First-principles data

1. clean CoSi2(111) surface with Si–Co–Si trilayer termination, surface Si atom (bonded to 3 Co and 3 Si, and to Cl of the adsorbate; 0.1 Å below the adsorbate-free surface's top heavy atom) beside reacted GaCl3 (split into Cl2Ga (on Co and Si) and Cl (on Co and Si)), coverage 0.91 per nm²: r²SCAN+rVV10 (remark: other products may be lower) smallest bonded Si–Co distance 2.22 Å, longest Si–Co bond 2.34 Å, shortest Si-Si bond distance 2.55 Å, maximum bond distance r_max(Si–Si) 2.61 Å, silicon–chlorine bond distance to the adsorbate 2.16 Å